DFT results

Compound, Symmetry, Theory, Enthalpy of formation [eV atom⁻¹]
HfZr3V4Ge4, I4mm, vdW-DF2, -0.46
Cs2TlGaCl6, Fm-3m, r2SCAN meta-GGA, -1.71